rev-vdW-DF2 gives PF$_3$ adsorbed on Rh(100) (periodic surface cell of 1.16 square nanometres) an average adsorption energy per adsorbate at a coverage of 6.0 nm⁻² (negative if bound) of -1.45 eV and an average adsorption energy per adsorbate at a coverage of 6.9 nm⁻² (negative if bound) of -1.14 eV. optB88-vdW//rev-vdW-DF2 predicts that adsorbed NO on Al/Cu-terminated θ-CuAl$_2$(101) (periodic surface cell of 1.41 square nanometres) (remark: not checked against measurements; the surface itself rearranges; at best metastable in rev-vdW-DF2) has an average adsorption energy per adsorbate at a coverage of 2.8 nm⁻² (negative if bound) of -3.20 eV, an average adsorption energy per adsorbate at a coverage of 7.1 nm⁻² (negative if bound) of -2.83 eV and an average adsorption energy per adsorbate at a coverage of 8.5 nm⁻² (negative if bound) of -2.43 eV.